First-principles data

| Crystal | Space group | System | Functional | Remark | Result | experiment |
|---|---|---|---|---|---|---|
| AlGaInAs3 | P3m1 | ε_[0001] = -3%, uniaxial | PBEsol+D3(BJ) | - | E_strain 8.077 meV atom⁻¹; uniaxial normal stress (compression negative) -3.494 GPa | - |
| Sc4SnTe7 | P-3m1 | - | r²SCAN+rVV10 | - | directionally averaged hole effective mass (harmonic mean) 0.523 m₀ | - |
| Zr3HfN4 | Pmmm | - | SOGGA11 | - | V/N 12 Å³/atom | - |
| TaLuO4 | P2/c | - | PBEsol | without LO-TO splitting | highest phonon wavenumber at q = 0 (without LO–TO splitting) 805 cm-1 | - |
| CrB-type NbB | - | +4.5% isotropic strain within the (010) plane | r²SCAN+SOC | - | density of states within about 0.2 eV of the Fermi energy 0.223 states/eV per atom; avg. Fermi velocity vF 5.287 10⁵ m/s; E_strain 82.89 meV atom⁻¹; ⟨σ∥⟩ (tension positive) 23.91 GPa | - |
| PdPtSi2 | Pmc21 | - | r2SCAN | - | mass density 9.948 g/cc; ⟨dNN⟩ 2.425 Å; unit-cell parameter a 3.551 Å; cell parameter along the b axis 6.018 Å; c-axis length 5.588 Å; ⟨d⟩ from the Pd site to its 10 NNs 2.670 Å | - |
| In6NP4As | R3 | - | LDA | - | V/N 23 Å³/atom | - |
| PbFeF6 | R-3 | lattice fixed to that of FeSnF6 | PBEsol | - | magnetic moment 0.2 Bohr magnetons per atom | - |
| HgZn6S6Se | R3m | - | r²SCAN+rVV10 | - | V/N 21 Å³/atom | - |
| FeFrF6 | R-3 | lattice fixed to that of FrOsF6 | LDA | - | magnetic moment 0.4 Bohr magnetons per atom | - |
| AlGa2AsTe3 | Cm | - | HSE06 | - | CBM effective mass 0.14 m₀ | - |
| MgSc3Pt2 | P4/mmm | - | r2SCAN | without LO-TO splitting | highest phonon wavenumber at q = 0 (without LO–TO splitting) 305 cm-1 | - |
| Mg2In3AlO8 | R-3m | - | PET-OMAD-S (machine-learned potential) | without LO-TO splitting | highest phonon wavenumber at q = 0 (without LO–TO splitting) 614 cm-1 | - |
| NiFe2Hf3 | P4/mmm | ε_[100] = +2%, uniaxial | r2SCAN | - | lowest optical phonon frequency at Γ (imaginary shown as negative) 66.52 cm-1 | - |
| Zn2AgRu | P4/mmm | - | vdW-DF3-opt1 | without LO-TO splitting | highest phonon wavenumber at q = 0 (without LO–TO splitting) 235 cm-1 | - |
| ZrMoS4 | Pm | -1.5% biaxial strain in the (001) plane | r²SCAN+D3(BJ) | - | density of states within about 0.2 eV of the Fermi energy 0.547 states/eV per atom; E_strain 5.992 meV atom⁻¹; ⟨σ∥⟩ (tension positive) -3.387 GPa | - |
| CsNaLiTaS4 | I-4 | at 1 GPa | r2SCAN | - | lowest optical phonon frequency at Γ (imaginary shown as negative) 53.59 cm-1; ⟨ε∞⟩ 3.897; directionally averaged long-wavelength refractive index 1.974; optical birefringence (extraordinary minus ordinary) 0.040 | - |
| In3WTi4 | P4/mmm | - | HSE06 | - | calculated bandgap 0.0 eV | - |
| In2AlGaP2Sb2 | Cm | -2.4% biaxial strain in the (010) plane | HSE06 | - | unit-cell parameter a 13.81 Å; cell parameter along the b axis 4.303 Å; c-axis length 7.177 Å; mass density 4.995 g/cc; ⟨dNN⟩ 2.478 Å; shortest Sb–neighbor distance in the first coordination shell 2.605 Å | - |
| Al2CuNiCo | P3m1 | - | HISS | - | density of states within about 0.2 eV of the Fermi energy 0.342 states/eV per atom; Voigt–Reuss–Hill shear modulus 54.28 GPa; Young's modulus E in the Hill approximation 145.2 GPa; elastic stiffness coefficient c11 234.8 GPa; elastic stiffness coefficient c12 122.8 GPa; elastic stiffness coefficient c13 86.26 GPa | - |
| RhAsS | Pca2_1 | - | r2SCAN | - | unit-cell parameter a 5.808 Å; cell parameter along the b axis 5.818 Å; c-axis length 5.799 Å; mass density 7.114 g/cc; ⟨dNN⟩ 2.335 Å | RhAsS (pyrite-type derivative): density = 7.22 g/cm³ (298 K, X-ray density) |
| H2Ba2SOI2 | Cm | lattice fixed to that of H2Pb2SOI2 | HSE06 | - | calculated bandgap 3.6 eV | - |
| Sr2H4Se3S | Cm | - | HSE06+D3(BJ) | - | V/N 23 Å³/atom | - |
| PtTa | Pmma | - | PBEsol | - | density of states within about 0.2 eV of the Fermi energy 0.783 states/eV per atom; avg. Fermi velocity vF 4.033 10⁵ m/s; Voigt–Reuss–Hill shear modulus 121.0 GPa; Young's modulus E in the Hill approximation 315.7 GPa; direction-averaged Drude plasma frequency 5.403 eV; direction-averaged resistivity scaling figure of merit (ρ0λ) 9.172 10⁻¹⁶ Ω m² | - |
| Cd2Be2SeTe3 | Amm2 | - | r2SCAN | - | mass density 5.426 g/cc; ⟨dNN⟩ 2.494 Å; unit-cell parameter a 4.158 Å; cell parameter along the b axis 8.389 Å; c-axis length 12.37 Å; ⟨d⟩ from the Be site to its 4 NNs 2.455 Å | - |
| AlIn4PSb4 | I-4m2 | - | r²SCAN+SOC | - | V/N 32 Å³/atom | - |
| AlAsSnSe | P3m1 | - | MACE-MPA-0+D3(BJ) (machine-learned potential) | - | lowest optical phonon frequency at Γ (imaginary shown as negative) 46.16 cm-1 | - |
| Ta3Mo3Al2C4 | P3m1 | - | PET-MAD-S 1.6 (machine-learned potential) | - | Voigt–Reuss–Hill shear modulus 96.67 GPa; Young's modulus E in the Hill approximation 246.0 GPa; elastic stiffness coefficient c11 272.8 GPa; elastic stiffness coefficient c12 95.59 GPa; elastic stiffness coefficient c13 151.5 GPa; elastic stiffness coefficient c33 297.4 GPa | - |
| NiFe3 | P6_3/mmc | - | PBEsol+SOC | not the ground state | calculated bandgap 0.0 eV | - |
| AlIn5N3P3 | P3m1 | +5.4% shear deformation between [0001] and [1-100] | MS-B86bl | - | density of states within about 0.4 eV of the Fermi energy 0.060 states/eV per atom; E_strain 5.568 meV atom⁻¹; shear stress 1.622 GPa | - |
| AlInMn4 | Cmmm | - | r²SCAN+rVV10 | - | calculated bandgap 0.0 eV | - |
| LaYGaAl | F-43m | - | HSE06 | - | ΔEf -0.5 eV atom⁻¹ | - |